First-principles data

tetragonal HgCdSn2Sb4 in I-4 by r²SCAN+rVV10 → density 6.27 g/cm³, energy above competing phases 23 meV/atom, cohesive energy 2.53 eV/atom, states at Fermi level 0.00 per eV per atom
triclinic Au2SnF8(01-1) surface in P-1 by r²SCAN+rVV10 → surface energy 0.19 J/m2
orthorhombic YRhSi in Pnma by DFT-r2SCAN → volume 18.0 Å³/atom
ZnAlAsSe in R3m by r²SCAN+rVV10 → binding energy of a hydrogen-like donor 21.2 meV, orbital radius of a hydrogen-like donor 34.5 Å, static permittivity that screens a point charge 9.8
orthorhombic Mg2CdSeS2 in Cmc21 by DFT-HSE06 → calculated least direct gap 3.39 eV
β-TaON in P21/c by DFT-r2SCAN → density 10.95 g/cm³, energy above competing phases -55 meV/atom, cohesive energy 7.34 eV/atom
Ni6ZnSb in P-6m2, (10-10) surface by RPBE → adsorption energy of whole CO in RPBE -1.63 eV
tetragonal CsZn4As3 in P4/mmm by DFT-r2SCAN → shear modulus 24 GPa, Young's modulus 59 GPa
rhombohedral Li12Ag6In(02-21) surface in R-3 by DFT-r2SCAN → work function 2.95 eV
monoclinic LaPd3Si2(100) surface in C2/m by DFT-r2SCAN → surface energy 1.25 J/m2
CsCl-type NiBe by DFT-r2SCAN → volume 8.7 Å³/atom
orthorhombic Rb2SbBr5(010) surface in Pnma by r²SCAN+rVV10 (remark: perhaps lowered by a distortion) → surface energy 0.20 J/m2